MgCd4SeTe4 (space group Imm2) by r2SCAN+SOC → theoretical energy gap 1.1 eV
Zn6SeTe5 (space group P3m1) by HSE06 → theoretical minimum direct band gap 1.620 eV, hole effective mass (harmonic mean over directions) 0.294 m₀